Computed values

[HSE06 on r2SCAN+rVV10 geometries] vacancy-compensated HfO2:La (space group Pca21, 12.5 at.% La on a cation basis, 3.12% of O sites empty, dopants filling neighboring cation planes ⊥ c in turn), free of stress, Hf28La4O62 per cell, coherent 180° polarization switching through the tetragonal (t) phase (remark: the polar phase is strongly distorted; the tetragonal structure is no minimum here, so the path may pass by others): calculated bandgap energy (at the transition state) = 4.71 eV
[PBEsol on r2SCAN geometries] a-SiO2 with an areal Si-CH3 density of 4.1 per nm², one impact of a neutral 15 eV Ar atom, incident along the normal, on a line that passes 0.98 Å from H 1.2 Å above the top and 1.54 Å from H 1.4 Å above the top, slab at 0 K (remark: not checked against measurements; a longer run might end differently; one trajectory, not a mean; a learned potential made the glass; too near zero to tell its sign): long-term energy change, relaxed Ar-bearing slab and sputtered species at rest, relative to the intact slab plus the free Ar projectile = 0.25 eV
[ωB97M-V//r2SCAN+rVV10] ZnF2(110), ligand transfer F* + SiHCl(CH3)2 → H* + SiFCl(CH3)2, which hands H to a top Zn atom (originally bonded to 5 F), surface unit cell of 1.65 nm² (remark: r2SCAN+rVV10 missed its lab check on barriers; a lower path may exist; the barrier may be largely the molecule's release from another site): Ea from the adsorbed state = 1.27 eV, transition-state energy relative to the separated reactants = 0.23 eV, transition-state energy relative to the adsorbed products = 1.37 eV
[HSE06-D3(BJ)//r2SCAN+rVV10 with a CCSD(T) cluster correction] β-Si3N4(0001) with 6.0 F and 6.0 NH per nm², etch step (*N)2SiF2 + Cl(g) → (*N)SiClF2 + *N• (Cl• breaking the Si-N back bond, from the Si side; once the site has reacted with 1 HF; the site also has a dative bond to *NH2), 1.50 nm² cell (remark: not checked against measurements; other bonds change too; without the halogen atom's spin-orbit coupling): ΔE from the separated reactants to the product = -0.36 eV
[r²SCAN] Mg/Sn co-doped rocksalt AlN with 8.33% Mg and 8.33% Sn on the cation sites, zero pressure, one Al40Mg4Sn4N48 SQS (remark: not checked against measurements): a-axis lattice constant = 4.118 Å
[r2SCAN+rVV10//rev-vdW-DF2] an adlayer of CO on Al/Ru-terminated RuAl(110), 1.01 nm² cell (remark: not checked against measurements; the slab's lower magnetic state isn't used): coverage-averaged adsorption energy at 11.8/nm², per adsorbate, negative when stable = -1.96 eV, coverage-averaged adsorption energy at 12.8/nm², per adsorbate, negative when stable = -1.81 eV
[PBEsol on rescaled r2SCAN geometries] titanium (Ti) in #194, freestanding 0.45-nm-thick (10-11)-oriented thin film, 4 atomic layers, both surfaces Ti-terminated and cleaved 0.37 Å above the next layer, T = 300 K, transport along [11-2-3] (remark: not checked against measurements; very sensitive to the Fermi level): width-normalized ballistic conductance at ΔEF = -0.2 eV = 2.82 G₀/nm, width-normalized ballistic conductance at ΔEF = -0.1 eV = 1.59 G₀/nm, width-normalized ballistic conductance at ΔEF = +0.1 eV = 3.86 G₀/nm, width-normalized ballistic conductance at ΔEF = +0.2 eV = 7.70 G₀/nm
[HSE06 on r2SCAN+rVV10 geometries] 2H-MoSe2 (P63/mmc) containing 2.0×10²¹ cm⁻³ substitutional Nb_Mo defects (12.5% of Mo sites), bulk layered material, ordered neutral dopants, lattice constants fixed at pristine r2SCAN+rVV10 values, SOC neglected (remark: not checked against measurements; unreliable, as the coarse k-mesh may polarize the carriers falsely): VB edge exchange splitting (minority spin minus majority spin) = 0.162 eV, exchange splitting of the conduction band minimum (minority minus majority spin) = 0.021 eV
[HSE06] ferroelectric orthorhombic hafnium oxide, N substituting for O, at the O site with 3 Hf neighbors (average distance 2.10 Å), spin moment 1 μB in the +4 charge state and 0 μB in the +3 charge state (remark: it has rearranged away from the named sites; one charge is never the lowest (negative U); such values missed their lab check): free-to-bound emission linewidth at 0 K (electron capture in charge state +4) = 0.58 eV
[r2SCAN ΔSCF] amorphous mixed oxide of indium, gallium and zinc in the atomic proportions 3:1:2, O atom (neighbours Ga at 1.83 Å (which has 4 O), Zn at 2.06 Å (4 O), In at 2.07 Å (5 O); 3.84 Å from the defect) at an O vacancy holding one H (charge -1; as H on metal; the missing O was bonded to 3 In; nearest metals In at 1.9 Å, In at 2.2 Å, In at 2.2 Å, Zn at 3.5 Å and Zn at 3.5 Å) (remark: not checked against measurements; a learned potential made the glass; it may ionize in a larger cell; metals trap two of the electrons, and in HSE06 such forms are almost never as stable as charge +1; includes a lasting rearrangement of the glass; without the cell's charged background, about 0.2 eV higher per unit of positive charge): oxygen 1s core-level binding energy minus its mean value in the film without defects = 0.00 eV
[r2SCAN-D4//ωB97X-D3(BJ)] gas-phase dissociative ionization e⁻ + RhCp(NCMe) → RhCp + MeCN⁺ + 2 e⁻, NCMe: acetonitrile (remark: not checked against measurements): thermochemical threshold at 0 K = 13.59 eV
[HSE06 on r2SCAN geometries] non-crystalline Ga2O3, Ga atom (bonded to 4 O; 3.65 Å from the defect) at an O vacancy with one H 2.1 Å away (charge -1; as H on metal; the missing O was bonded to 3 Ga; the metals nearest to the vacant site are Ga at 1.4 Å, Ga at 1.6 Å, Ga at 2.2 Å, Ga at 3.2 Å and Ga at 3.6 Å) (remark: such values missed their lab check; a learned potential made the glass; metals trap two of the electrons; the sign means little, as η is near 1): ⁷¹Ga NMR quadrupolar coupling parameter C_Q = 17.7 MHz
[ωB97M-V/SMD//B3LYP-D4 with 12 explicit outer waters] [Ni(NH3)3(H2O)3]3+ cation in aqueous media, S = 1/2 state in an octahedral environment: net intrinsic atomic orbital charge of the outer-sphere water molecules = 0.61 e
[LC-ωPBE-D3(BJ)/SMD//B3LYP-D4] the aqueous cleavage of the Ge-Si bond of Ge(SiH3)(OH)2-SiH3 (a cluster model of SiGe) by HF, 1 further explicit water, etchant at 1 mol/L, direct path with no adduct (remark: this method missed its lab check; ωB97M-V's barriers for Ge and SiGe are far above those from measured etch rates): overall free-energy barrier ΔG‡ (25 °C, largest climb from the reactants or any earlier minimum) = 198.7 kJ/mol, log10 of the Eyring rate constant per bond (s⁻¹) at 25 °C and 1 M etchant = -22.0
[r2SCAN ΔSCF on r2SCAN+rVV10 geometries] pristine Al(111), C atom (in CH3; bonded to 3 H, and to Al of the surface) of the adsorbed product of the step AlMe3 → AlMe2* + Me*, θ = 0.91 nm⁻² (remark: not checked against measurements; the product may have lower forms): C 1s CLS (reference: C bonded to 3 H and Al in TMAl gas, WF of the adsorbate-free surface added) = -2.29 eV, initial-state part of the C 1s shift (relative to C bonded to 3 H and Al in gaseous AlMe3, after adding the adsorbate-free surface's work function) = 0.28 eV, final-state (screening) part of the C 1s shift (relative to C bonded to 3 H and Al in gaseous AlMe3, after adding the adsorbate-free surface's work function) = -2.57 eV
[harmonic transition-state theory on r2SCAN+rVV10//rev-vdW-DF2] reaction SiH3N(CH3)2* → N(CH3)2* + SiH3* on Si-terminated C54-TiSi2(111) precovered with 10.3 Cl per nm², 1.36 nm² surface supercell (remark: the same calculation in rev-vdW-DF2 missed its lab check on clean surfaces' barriers; the surface itself rearranges; the layer rearranges into a lower form than its reference; it may split as it lands; the layer has a lower arrangement that the search missed; the barrier may be too high, as the path starts above the reactants' lowest state; counts from the reactant's rearranged layer; the top may be too high, as its layer is in a higher form than the reactant's; may include a further rebuilding of the surface; DFT didn't follow the whole path; may be too fast, as any rise to the separated fragments isn't counted): base-10 logarithm of the forward reaction rate constant in s⁻¹ at 200 °C = -19.5, base-10 logarithm of the forward reaction rate constant in s⁻¹ at 300 °C = -14.3, base-10 logarithm of the forward reaction rate constant in s⁻¹ at 400 °C = -10.6
[PBE0-D3(BJ)/SMD//B3LYP-D4] the aqueous cleavage of the In-P bond of In(OH)2(H2O)-PH2 (a cluster model of InP) by OH⁻, 1 further explicit water, etchant at 1 mol/L, hydrolysis (remark: this method missed its lab check; the change with temperature is unreliable; the metal has fewer neighbors than in many solids, so may react far more easily than its film; the metal may hold too few waters; with so few waters the barrier may be far off; ωB97M-V's barriers on metals are below measured ones): log10 of the Eyring rate constant per bond (s⁻¹) at 80 °C and 1 M etchant = -3.7
[PBEsol] noncentrosymmetric orthorhombic Pca2₁ polymorph of Hf0.5Zr0.5O2, film orientation (011), biaxial strain +1%, one Hf16Zr16O64 SQS, switching path: uniform, polar ↔ spacer layer swap (remark: the same calculation in r2SCAN+rVV10 missed its lab check; real films switch at far lower fields): intrinsic coercive field from the maximum slope of the switching path, forward = 13.7 MV/cm, intrinsic coercive field from the maximum slope of the switching path, backward = 13.8 MV/cm
[LAK on r2SCAN geometries] amorphous ternary oxide containing gallium and zinc in a mole ratio of 5 to 1, O atom (bonded to 2 Ga and 1 Zn; 1.83 Å from the defect) at interstitial H (charge +1; as a hydroxyl; nearest metals Ga at 2.3 Å, Zn at 2.4 Å, Zn at 2.8 Å, Ga at 3.0 Å and Ga at 3.3 Å) (remark: such values missed their lab check; a learned potential made the glass): ¹⁷O C_Q = 4.15 MHz
[HSE06] silicon (Si), H interstitial defect complexed with Pd on a lattice site, minimum-energy configuration at every charge state (remark: it may have changed its form): formation energy relative to the unstrained crystal at +2% biaxial strain in the (001) plane, most stable orientation, defect charge 0 = -283 meV
[harmonic transition-state theory on RPBE//rev-vdW-DF2] the reaction SiH4* + Br* → SiH3* + HBr* on Si-terminated Mo3Si(110) precovered with 7.4 Br per nm², 1.35 nm² cell (remark: the layer rearranges into a higher form than its reference, and a lower one may exist; an adsorbed state may be short-lived; the barrier may be too high, as the path starts above the reactants' lowest state; only an estimate, as no saddle converged): log10 of the site-normalized backward rate constant in s⁻¹ at unit coverages, 300 °C = -18.3
[LAK on r2SCAN geometries] amorphous In-Ga oxide (In:Ga = 1:5), In atom (bonded to 4 O; 3.30 Å from the defect) at interstitial H (charge -1; as a hydroxyl; nearest metals Ga at 2.5 Å, Ga at 2.5 Å, Ga at 2.6 Å, Ga at 2.6 Å and Ga at 2.9 Å) (remark: such values missed their lab check, which had only other elements; a learned potential made the glass; metals trap two of the electrons, and in HSE06 such forms are almost never as stable as charge +1; includes a lasting rearrangement of the glass): ¹¹⁵In C_Q = -227 MHz
[r2SCAN on r2SCAN+rVV10 geometries] low-k organosilicate glass (SiCOH) with a 1:1 CH3:Si ratio (Si22C22O33H66 supercell), one Cl2 molecule, at the limiting aperture of a single model cell, centered 1.09 Å from the closest atom of the undeformed glass, with a nearest contact of 2.66 Å from diffusant Cl to network H (remark: not checked against measurements; the glass is a bond-switching model; for the intact gas, which may also react with the glass; a lower path may be missing): Ea for permeation (highest transition state on the easiest route through the glass vs. the free gas) = 1.43 eV, diffusion activation energy ED (maximum along the most favourable pathway through the glass, measured from the most stable site) = 1.41 eV
[r2SCAN+rVV10//rev-vdW-DF2] the reaction MoP(PF3)3* → MoP(PF3)2* + PF3* on Mo/N-terminated β-Mo2N(001) (remark: the same calculation in rev-vdW-DF2 missed its lab check; the program warned about an electronic state; only an estimate, as no saddle converged; the top lies below the separated reactants or products): activation energy from the adsorbed reactant = 0.12 eV
[r²SCAN] gallium nitride (GaN), Si substituting for Ga complexed with Li substituting for Ga, charge 0, Cs symmetry, local vibrational mode: the 11th highest of 11, in a phonon gap: proportion of the vibrational mode's kinetic energy localised on the lithium of the defect = 0.33, fraction of the mode's kinetic energy on one N atom 1.73 Å from the defect Si atom = 0.14, proportion of the vibrational mode's kinetic energy localised on the silicon of the defect = 0.11, vibration angle of the defect's Li atom with respect to the c-axis = 26 deg
[DD-RSH-CAM] ordered Mg0.25Zn0.75Se in #215, Mo interstitial defect, ordered phase of the alloy (remark: a lower state may be missing; this method missed its lab check on levels): PL FWHM (300 K, hole capture, initial charge +1) = 0.32 eV
[r2SCAN molecular dynamics] boron nitride (BN), B primary knock-on atom (PKA), hexagonal BN structure, bonded to 3 N, 192-atom cell at 0 K, at r2SCAN+rVV10's lattice (remark: not checked against measurements): mean Ed for any lasting damage, 6 random directions = 38.6 eV, lowest threshold displacement energy for any lasting damage, of 10 directions tried = 23.7 eV, mean displacement threshold energy for Frenkel pair creation, pair not necessarily involving the primary knock-on atom, averaged over 6 random recoil directions = 38.6 eV, lowest displacement threshold energy (Frenkel pair of any atom, not necessarily the PKA) among 10 directions = 23.7 eV
[HSE06] N dangling bond backed by three Ga, with the N replaced by S, near the SiO2/polar Al0.25Ga0.75N interfaces, 1.1 Å inside Al0.25Ga0.75N from interface 2, SiO2/Al0.25Ga0.75N on the (000-1) N face (remark: one site in one model): spin-only total magnetic moment of the supercell, charge state +2 = 0.00 μB, minimum bond length at the S atom (S–Ga bond), charge state +2 = 2.218 Å, IAO charge on the sulfur atom (q = +2) = -0.15 e
[r²SCAN] amorphous mixed oxide of indium, gallium and zinc in the atomic proportions 3:2:1, O atom (bonded to 2 In and 1 Ga; 1.83 Å from the defect) at interstitial H (charge -1; as a hydroxyl; nearest metals In at 2.4 Å, Zn at 2.4 Å, In at 2.5 Å, Ga at 2.6 Å and In at 3.1 Å) (remark: not checked against measurements; a learned potential made the glass; metals trap two of the electrons, and in HSE06 such forms are almost never as stable as charge +1; without the cell's charged background, about 0.2 eV higher per unit of positive charge; with the core hole its sign may differ): O 1s binding energy shift without final-state effects, relative to the O average in the defect-free film = 0.16 eV, initial-state oxygen 1s core-electron binding energy minus that of the same atom without the defect = 0.33 eV
[dielectric-dependent r2SCAN hybrid on r2SCAN geometries] germanium (Ge) in #227, undissociated screw dislocation with interstitial He at its core,, Burgers vector 1/2⟨110⟩, line along ⟨110⟩, core structure: glide set, reconstructed with a double period, one defect per 16.1 Å of line (remark: the same calculation in r2SCAN missed its lab check in Si; the clean core has a lower form, which was corrected for; an electronic state is unsure): binding energy to the dislocation in charge state 0 (positive = attractive) = 0.52 eV
[HSE06] a Si vacancy with added H near the interface of Si3N4 on Si(001), 3.8 Å into the Si from interface 1 (remark: one site in one model; this method missed its lab check): Fermi contact coupling of 29Si at the atom carrying the most spin, charge state 0 = -290.4 MHz
[r2SCAN ΔSCF on r2SCAN+rVV10 geometries] bare Cu(111), O atom (bonded to C; O-C 1.14 Å; one of 2 alike) of intact adsorbed Co2(CO)8, coverage 1.14 per nm² (remark: not checked against measurements; at best metastable, as a reacted form is lower; a charge-transfer final state, so the main line may lie higher): ΔEB(O 1s) + Φ(adsorbate-free surface), relative to the average over 6 O bonded to C in gaseous Co2(CO)8 = -1.87 eV, final-state (screening) part of the O 1s shift (relative to O bonded to C in gaseous Co2(CO)8, a mean over 6 such atoms, after adding the adsorbate-free surface's work function) = -1.89 eV